{"compound": "Ag₈CuIn₃", "space_group": "P3m1, no. 156", "system": "neutral silver monovacancy (site 6 of 8), 48-atom cell, chemical potentials of the pure elements", "method": "PET-OMat-S (machine-learned potential)", "formation energy [eV]": 0.56}
{"compound": "WAl3", "space_group": "Pmm2", "system": "neutral W vacancy, 32-atom cell, W-rich", "method": "mBEEF", "remark": "doubtful: it includes the strain energy of another functional's geometry", "formation energy [eV]": 1.53}
{"compound": "Sr₂IrZn", "space_group": "R3m, no. 160", "system": "(112̄0) surface, 15.1 Å thick film", "method": "vdW-DF", "work function [eV]": 2.01}
{"compound": "In₂SbTe", "space_group": "P4/mmm, no. 123", "method": "r²SCAN", "density of states within about 0.4 eV of the Fermi level [states/eV per atom]": 0.346}
{"compound": "rutile MgF2", "space_group": "P42/mnm", "system": "(110) surface, 16.4 Å film", "measured": "bulk MgF2 (P42/mnm): optical gap 11.8 eV (single crystal)", "method": "LDA (VWN)", "computed smallest direct gap [eV]": 5.870}
{"compound": "Zr₄SnS₈", "space_group": "R3̄m, no. 166", "system": "neutral sulfur interstitial, simulation box of 26 atoms", "method": "HSE", "density of states within about 0.4 eV of the Fermi level [states/eV per atom]": 0.325}
{"compound": "LaCoBN", "space_group": "P4/nmm, no. 129", "system": "(100) surface, 16.6 Å thick film", "method": "LDA", "remark": "doubtful: it includes the strain energy of another functional's geometry", "surface energy [J/m2]": 2.11}
{"compound": "Nb₃Au₂", "space_group": "I4/mmm, no. 139", "system": "substitutional lanthanum impurity at the niobium site (next to 5 Au and 9 Nb), 1 of 15 replaced", "method": "HSE", "substitution energy [eV]": 1.53}
{"compound": "ScTiN", "space_group": "Pnma", "method": "r²SCAN", "density of states within about 0.4 eV of the Fermi level [states/eV per atom]": 0.722}
{"compound": "BaCuCrAs₂", "space_group": "I4̄m2, no. 119", "method": "GGA-PBEsol", "transverse speed of sound in a polycrystal [km/s]": 2.209, "elastic Debye temperature [K]": 266.5}
{"compound": "Ca2HfZrSb4", "space_group": "P2/m", "system": "neutral Zr-on-Hf antisite, 32-atom cell, from the pure elements", "method": "WC", "remark": "doubtful: it includes the strain energy of another functional's geometry", "formation energy [eV]": -0.33}
{"compound": "Mn₂Sb₂O₇", "space_group": "Fd3̄m, no. 227", "system": "neutral manganese monovacancy, simulation box of 44 atoms", "method": "HSE", "remark": "not the ground state", "net spin moment of the cell [μB]": 33, "largest spin moment on one atom [μB]": 4.615}
{"compound": "MgYAl", "space_group": "P6₃/mmc, no. 194", "system": "(101̄0) surface, 17.4 Å thick film", "method": "SOGGA", "work function [eV]": 3.50}
{"compound": "Zr₂Cu₂GeSiP₂", "space_group": "P4̄m2, no. 115", "system": "substitutional tungsten impurity at the zirconium site, 1 of 8 replaced", "method": "GGA-PBEsol", "density of states within about 0.4 eV of the Fermi level [states/eV per atom]": 0.293}
{"compound": "Fe₂CoPt", "space_group": "I4̄m2, no. 119", "method": "N12", "density of states within about 0.4 eV of the Fermi level [states/eV per atom]": 1.065, "spin polarisation near the Fermi level [%]": -52.20, "largest spin moment on one atom [μB]": 2.678}
{"compound": "Ti6RuCu5", "space_group": "Cmm2", "system": "(010) surface, 6.5 Å film", "method": "r²SCAN", "surface energy [J/m2]": 1.82}
{"compound": "CaFe6Ge6", "space_group": "P6/mmm", "system": "Pt substituting for Fe, 1 in 18", "method": "GGA-PBEsol", "remark": "doubtful", "density of states within about 0.4 eV of the Fermi level [states/eV per atom]": 0.741, "spin polarisation near the Fermi level [%]": -3.71, "net spin moment of the cell [μB]": 1.065, "largest spin moment on one atom [μB]": 1.727}
{"compound": "GaAl₃P₂Sb₂", "space_group": "Cm, no. 8", "system": "substitutional germanium impurity at the antimony site (site 2 of 2), 1 of 12 replaced", "method": "HSE", "computed widest gap near the Fermi level [eV]": 1.020, "computed gap between filled and empty levels [eV]": 0.000}
{"compound": "Ga₅Al₂N₇", "space_group": "Imm2, no. 44", "system": "substitutional arsenic impurity at the nitrogen site (site 4 of 4), 7.14% As doping", "method": "evGW0@r2SCAN", "computed widest gap near the Fermi level [eV]": 2.209, "computed gap between filled and empty levels [eV]": 2.209}
{"compound": "Ba₂Ag₃ZnAl₄", "space_group": "P4̄m2, no. 115", "method": "optPBE-vdW", "density of states within about 0.4 eV of the Fermi level [states/eV per atom]": 0.628}
{"compound": "Sc₂Pt₉Zn", "space_group": "P4/mmm, no. 123", "system": "neutral platinum monovacancy (site 2 of 4), 24-atom cell, chemical potentials of the pure elements", "method": "PET-OMat-S (machine-learned potential)", "formation energy [eV]": 1.71}
{"compound": "Na₂H₄NiSe₂O₁₀", "space_group": "P1̄, no. 2", "system": "substitutional chlorine impurity at the oxygen site (site 4 of 5), 1 of 20 replaced", "method": "PBEsol+DMFT", "largest lasting moment of a d shell in the paramagnet [μB]": 1.886, "largest instantaneous moment of a d shell [μB]": 1.917}
{"compound": "Hf₃WAl₈", "space_group": "R3m, no. 160", "system": "substitutional zinc impurity at the aluminum site (site 2 of 4), 1 of 32 replaced", "method": "PET-MAD-S 1.6 (machine-learned potential)", "substitution energy [eV]": 0.01}
{"compound": "K2NaPb2Cl8", "space_group": "P-1", "method": "r²SCAN", "density of states within about 0.4 eV of the Fermi level [states/eV per atom]": 0.271, "energy of mixing from K3Pb2Cl8 and Na3Pb2Cl8 in the P-1 structure [meV/atom]": -2.039}